Within PBE0-D3(BJ)//ωB97X-D3(BJ), the vapor-phase ligand metathesis of ReF6 with SiH2I2 giving ReF5I and SiH2FI (remark: not checked against measurements; strong spin-orbit coupling is left out) is found to have an enthalpy of reaction at 298 K of -40.9 kJ/mol.

Within r2SCAN-D4//ωB97X-D3(BJ), the gas-phase abstraction SiH(N(CH3)2)3 + H → SiH(N(CH2)(CH3))(N(CH3)2)2 + H2 is found to have an enthalpy of reaction at 298 K of -66.8 kJ/mol.

the gas-phase proton-transfer reaction IrF6 + H2O2 → Ir(OOH)F5 + HF was studied in ωB97M-V//ωB97X-D3(BJ) (remark: this method missed its lab check on transition metals' reaction enthalpies; spin-contaminated; strong spin-orbit coupling is left out), where its enthalpy of reaction at 298 K equals -99.8 kJ/mol, its reaction Gibbs energy ΔrG at 100 °C and 1 bar equals -96.5 kJ/mol, its reaction Gibbs energy ΔrG at 200 °C and 1 bar equals -95.6 kJ/mol, its reaction Gibbs energy ΔrG at 300 °C and 1 bar equals -94.8 kJ/mol and its reaction Gibbs energy ΔrG at 400 °C and 1 bar equals -94.1 kJ/mol.

the insertion channel of the gas-phase SiCl2 + ReCl5 reaction leading to Re(SiCl3)Cl4 was studied in PBE0-D3(BJ)//ωB97X-D3(BJ) (remark: the same calculation in ωB97M-V missed its lab check on transition metals' reaction enthalpies; strong spin-orbit coupling is left out; an atom bridges the metal and another atom in the product), where its enthalpy of reaction at 298 K equals -195.3 kJ/mol.

the gas-phase protolysis Rh(CH2CHCHCH2)Cp + HI → Rh(CH2CHCHCH2)I + CpH was studied in PW6B95-D3(BJ)//ωB97X-D3(BJ) (remark: the same calculation in ωB97M-V missed its lab check on transition metals' reaction enthalpies), where its enthalpy of reaction at 298 K equals 65.3 kJ/mol.

the gas-phase reaction Co(tmeda)Cl2 + SiH(CH3)3 → CoH(tmeda)Cl + SiCl(CH3)3 (tmeda: tetramethylethylenediamine) was studied in PBE0-D3(BJ)//ωB97X-D3(BJ) (remark: not checked against measurements), where its enthalpy of reaction at 298 K equals 67.6 kJ/mol.

the gas-phase reaction MoOF4 + SiH(NH2)3 → MoH(OSi(NH2)3)F4 (second reactant: a molecular model of a hydride on nitride; surface modeled: silicon nitride) was studied in PW6B95-D3(BJ)//ωB97X-D3(BJ) (remark: not checked against measurements; the new group bends back onto the metal, which a surface may not allow), where its enthalpy of reaction at 298 K equals -43.6 kJ/mol.

the gas-phase reaction Al(CH3CH(CH3)O)(CH3)2 + SiF(OSiH3)3 → Al(CH3CH(CH3)O)(CH3)F + Si(CH3)(OSiH3)3 (second reactant: a molecular model of a fluoride; surface modeled: silica) was studied in r2SCAN-D4//ωB97X-D3(BJ) (remark: not checked against measurements), where its enthalpy of reaction at 298 K equals -47.5 kJ/mol.

the vapor-phase ligand metathesis of RuCl4 with GeH4 giving RuHCl3 and GeH3Cl was studied in r2SCAN-D4//ωB97X-D3(BJ) (remark: not checked against measurements; a ground state's spin is unsure), where its enthalpy of reaction at 298 K equals -34.9 kJ/mol.

the gas-phase abstraction Cu(CH3NC(CH3)NCH3) + H → Cu(CH3NC(CH2)NCH3) + H2 (Me-amd: N,N'-dimethylacetamidinate) was studied in ωB97M-V//ωB97X-D3(BJ) (remark: this method missed its lab check on transition metals' reaction enthalpies), where its enthalpy of reaction at 298 K equals -26.5 kJ/mol, its reaction Gibbs energy ΔrG at 100 °C and 1 bar equals -30.8 kJ/mol, its reaction Gibbs energy ΔrG at 200 °C and 1 bar equals -32.5 kJ/mol, its reaction Gibbs energy ΔrG at 300 °C and 1 bar equals -34.3 kJ/mol and its reaction Gibbs energy ΔrG at 400 °C and 1 bar equals -36.3 kJ/mol.

Within r2SCAN-D4//ωB97X-D3(BJ), the gas-phase oxygen transfer TaHCp2 + N2O → TaH(O)Cp2 + N2 (remark: the same calculation in ωB97M-V missed its lab check on transition metals' reaction enthalpies; strong spin-orbit coupling is left out) is found to have an enthalpy of reaction at 298 K of -433.6 kJ/mol.

Within PW6B95-D3(BJ)//ωB97X-D3(BJ), the gas-phase protolysis SiHCl3 + CH3CH2OH → SiCl3OCH2CH3 + H2 is found to have an enthalpy of reaction at 298 K of -106.1 kJ/mol.

Within PBE0-D3(BJ)//ωB97X-D3(BJ), the gas-phase protolysis SiHCl2NH2 + NH3 → SiHCl(NH2)2 + HCl is found to have an enthalpy of reaction at 298 K of 28.0 kJ/mol.

Within PBE0-D3(BJ)//ωB97X-D3(BJ), the gas-phase proton-transfer reaction Ta(CH3)2(OH)Cl2 + H2O → Ta(CH3)(OH)2Cl2 + CH4 (remark: the same calculation in ωB97M-V missed its lab check on transition metals' reaction enthalpies) is found to have an enthalpy of reaction at 298 K of -142.3 kJ/mol.

the gas-phase abstraction Ru(Me-amd)2(CO)2 + OH → Ru(CH3NC(CH3)NCH2)(Me-amd)(CO)2 + H2O (Me-amd: N,N'-dimethylacetamidinate) was studied in ωB97M-V//ωB97X-D3(BJ) (remark: this method missed its lab check on transition metals' reaction enthalpies), where its enthalpy of reaction at 298 K equals -135.8 kJ/mol, its reaction Gibbs energy ΔrG at 100 °C and 1 bar equals -135.9 kJ/mol, its reaction Gibbs energy ΔrG at 200 °C and 1 bar equals -137.0 kJ/mol, its reaction Gibbs energy ΔrG at 300 °C and 1 bar equals -138.3 kJ/mol and its reaction Gibbs energy ΔrG at 400 °C and 1 bar equals -139.8 kJ/mol.

Within PBE0-D3(BJ)//ωB97X-D3(BJ), the protonolysis reaction AlH(CH3)2 + CH3C(O)OH → Al(CH3C(O)O)(CH3)2 + H2 in the gas phase is found to have an enthalpy of reaction at 298 K of -201.6 kJ/mol.

Within PBE0-D3(BJ)//ωB97X-D3(BJ), the gas-phase protolysis In(NH2)Cl2 + NH3 → In(NH2)2Cl + HCl is found to have an enthalpy of reaction at 298 K of 100.2 kJ/mol.

the vapor-phase ligand metathesis of PtF6 with SiH2I2 giving PtF5I and SiH2FI was studied in CCSD(T)//ωB97X-D3(BJ) (remark: not checked against measurements; strong spin-orbit coupling is left out), where its enthalpy of reaction at 298 K equals -269.0 kJ/mol.

Within PW6B95-D3(BJ)//ωB97X-D3(BJ), the gas-phase protolysis Co(CH2CHCH2)(CO)3 + (CH3)3CNH2 → Co((CH3)3CNH)(CO)3 + CH3CHCH2 (remark: the same calculation in ωB97M-V missed its lab check on transition metals' reaction enthalpies; a ground state's spin is unsure) is found to have an enthalpy of reaction at 298 K of 49.7 kJ/mol.

Within PW6B95-D3(BJ)//ωB97X-D3(BJ), the gas-phase abstraction Cu(dmap)2 + OH → Cu(CH3N(CH3)CH2C(CH3)O)(dmap) + H2O (dmap: 1-dimethylamino-2-propoxide) (remark: the same calculation in ωB97M-V missed its lab check on transition metals' reaction enthalpies) is found to have an enthalpy of reaction at 298 K of -212.2 kJ/mol.

the gas-phase protolysis Nb((CH3)3CN)(N(CH3)2)3 + (CH3)2NNH2 → Nb(CH3N(CH3)NH)((CH3)3CN)(N(CH3)2)2 + HN(CH3)2 was studied in r2SCAN-D4//ωB97X-D3(BJ) (remark: the same calculation in ωB97M-V missed its lab check on transition metals' reaction enthalpies), where its enthalpy of reaction at 298 K equals -32.1 kJ/mol.

Within PW6B95-D3(BJ)//ωB97X-D3(BJ), the insertion channel of the gas-phase SiCl2 + W(CH3)6 reaction leading to W(SiCl2CH3)(CH3)5 (remark: the same calculation in ωB97M-V missed its lab check on transition metals' reaction enthalpies) is found to have an enthalpy of reaction at 298 K of -230.2 kJ/mol.

the gas-phase ligand exchange PtH(CH3)2Cp + SiH4 → PtH2(CH3)Cp + SiH3CH3 was studied in ωB97M-V//ωB97X-D3(BJ) (remark: not checked against measurements), where its enthalpy of reaction at 298 K equals -63.4 kJ/mol, its reaction Gibbs energy ΔrG at 100 °C and 1 bar equals -66.9 kJ/mol, its reaction Gibbs energy ΔrG at 200 °C and 1 bar equals -68.1 kJ/mol, its reaction Gibbs energy ΔrG at 300 °C and 1 bar equals -69.4 kJ/mol and its reaction Gibbs energy ΔrG at 400 °C and 1 bar equals -70.7 kJ/mol.

Within PW6B95-D3(BJ)//ωB97X-D3(BJ), the gas-phase silylation reaction IrCl(CO)3 + SiHCl3 → Ir(SiCl3)(CO)3 + HCl (remark: not checked against measurements) is found to have an enthalpy of reaction at 298 K of 16.6 kJ/mol.

Within ωB97M-V//ωB97X-D3(BJ), the gas-phase insertion ScCp2Cl + SiH2 → Sc(SiH2Cl)Cp2 (remark: this method missed its lab check on transition metals' reaction enthalpies; the bond is only partly broken in the product) is found to have an enthalpy of reaction at 298 K of -163.0 kJ/mol, a reaction Gibbs energy ΔrG at 100 °C and 1 bar of -99.4 kJ/mol, a reaction Gibbs energy ΔrG at 200 °C and 1 bar of -82.3 kJ/mol, a reaction Gibbs energy ΔrG at 300 °C and 1 bar of -65.4 kJ/mol and a reaction Gibbs energy ΔrG at 400 °C and 1 bar of -48.6 kJ/mol.

the bimolecular gas-phase addition step H2S + MoO2Br2 → MoO(OH)(SH)Br2 was studied in r2SCAN-D4//ωB97X-D3(BJ) (remark: not checked against measurements), where its enthalpy of reaction at 298 K equals 15.3 kJ/mol.

the gas-phase proton-transfer reaction PtF6 + HBr → PtBrF5 + HF was studied in ωB97M-V//ωB97X-D3(BJ) (remark: this method missed its lab check on transition metals' reaction enthalpies; strong spin-orbit coupling is left out), where its enthalpy of reaction at 298 K equals -141.7 kJ/mol, its reaction Gibbs energy ΔrG at 100 °C and 1 bar equals -148.7 kJ/mol, its reaction Gibbs energy ΔrG at 200 °C and 1 bar equals -150.4 kJ/mol, its reaction Gibbs energy ΔrG at 300 °C and 1 bar equals -152.1 kJ/mol and its reaction Gibbs energy ΔrG at 400 °C and 1 bar equals -153.8 kJ/mol.

Within ωB97M-V//ωB97X-D3(BJ), the vapor-phase ligand metathesis of PtH2F4 with AlH3 giving PtH3F3 and AlH2F (remark: not checked against measurements; a species has a lower, rearranged form; strong spin-orbit coupling is left out) is found to have an enthalpy of reaction at 298 K of 70.8 kJ/mol, a reaction Gibbs energy ΔrG at 100 °C and 1 bar of 61.1 kJ/mol, a reaction Gibbs energy ΔrG at 200 °C and 1 bar of 58.7 kJ/mol, a reaction Gibbs energy ΔrG at 300 °C and 1 bar of 56.2 kJ/mol and a reaction Gibbs energy ΔrG at 400 °C and 1 bar of 53.7 kJ/mol.

gas-phase abstraction from Sn(CH3)4 by atomic fluorine to form Sn(CH2)(CH3)3 and HF was studied in ωB97M-V//ωB97X-D3(BJ), where its enthalpy of reaction at 298 K equals -130.8 kJ/mol, its reaction Gibbs energy ΔrG at 100 °C and 1 bar equals -149.2 kJ/mol, its reaction Gibbs energy ΔrG at 200 °C and 1 bar equals -154.2 kJ/mol, its reaction Gibbs energy ΔrG at 300 °C and 1 bar equals -159.1 kJ/mol and its reaction Gibbs energy ΔrG at 400 °C and 1 bar equals -164.1 kJ/mol.

Within CCSD(T)//ωB97X-D3(BJ), the vapor-phase ligand metathesis of GaH2(C2H5) with AlH3 giving GaH3 and AlH2(C2H5) (remark: not checked against measurements) is found to have an enthalpy of reaction at 298 K of -2.2 kJ/mol.

Within PW6B95-D3(BJ)//ωB97X-D3(BJ), the vapor-phase ligand metathesis of Pt(CH2CHCH2)2 with BH3 giving PtH(CH2CHCH2) and BH2CH2CHCH2 (remark: not checked against measurements) is found to have an enthalpy of reaction at 298 K of 81.4 kJ/mol.

the insertion channel of the gas-phase SiHCl + HfI4 reaction leading to Hf(SiHClI)I3 was studied in PW6B95-D3(BJ)//ωB97X-D3(BJ) (remark: the same calculation in ωB97M-V missed its lab check on transition metals' reaction enthalpies; the bond is only partly broken in the product), where its enthalpy of reaction at 298 K equals -115.7 kJ/mol.